At the r2SCAN+SOC level, Sc3Zr2N4 in R-3m shows an average volume per atom of 13 Å³ per atom.